DFT results

We ran the study of adsorption in HSE06+D4 (starting from r2SCAN+rVV10's structures) on the (102) surface of ZnBeTe2 (zinc beryllium telluride) [I-42d] (slab: large) and found that its adsorption energy of CO by HSE06+D4 is -0.88 eV.
We ran the study of adsorption in HSE06+D4 (starting from r2SCAN+rVV10's structures) on NiCoCrNbO6(0001) [R-3] and found that its adsorption energy of CO by HSE06+D4 is -0.56 eV.
We ran the study of adsorption in HSE06+D4 (starting from r2SCAN's structures) on the (001) surface of alpha-ZnP2 [P43212] and found that its adsorption energy of CO by HSE06+D4 is -0.47 eV.
When TmMoO4Cl(001) [C2/m] is calculated with the study of adsorption in HSE06+D4 (starting from r2SCAN's structures), the adsorption energy of CO by HSE06+D4 is -0.51 eV, the adsorption energy of H2O by HSE06+D4 is -0.95 eV and the adsorption energy of CO less that of H2O by HSE06+D4 is 0.44 eV.
When SmTiO2N(010) [Pc] is calculated with the study of adsorption in HSE06+D4 (starting from r2SCAN's structures), the adsorption energy of CO by HSE06+D4 is -0.51 eV.
When the (101) surface of CuZn2GaS4 (copper zinc gallium sulfide) [I-42m] (slab: large) is calculated with the study of adsorption in HSE06+D4 (starting from r2SCAN's structures), the adsorption energy of CO by HSE06+D4 is -0.80 eV.
When the (0001) surface of Ag2MnWO6 (silver manganese tungsten oxide) [P-31c] (slab: large) is calculated with the study of adsorption in HSE06+D4 (starting from r2SCAN's structures), the adsorption energy of CO by HSE06+D4 is -0.78 eV.
When PdSnIrSbS2(010) [Pca21] (slab: large) is calculated with the study of adsorption in HSE06+D4 (starting from r2SCAN+rVV10's structures), the adsorption energy of CO by HSE06+D4 is -1.85 eV.
When the (110) surface of Pd2SiSe4 [I422] (slab: large) is calculated with the study of adsorption in HSE06+D4 (starting from r2SCAN's structures), the adsorption energy of CO by HSE06+D4 is -1.27 eV.